At the r2SCAN+rVV10 level, amorphous Al$_{13.9}$Si$_{13.2}$Y$_{11.6}$O$_{54.5}$N$_{6.7}$ (remark: a learned potential made the glass) shows a density of 3.559 g/cm³, a Young's modulus of 108.466 GPa, a mean coordination of the cations of 4.870, a mean bond length of 1.972 Å and a formation energy of -3.094 eV/atom.
According to r2SCAN, amorphous Fe-Co-P-B (30 at.% Co, 11 at.% P and 7 at.% B, balance Fe) (remark: a learned potential made the glass) has a density of 7.612 g/cm³, a mean coordination of 12.395, a mean bond length of 2.517 Å and a formation energy of -0.053 eV/atom.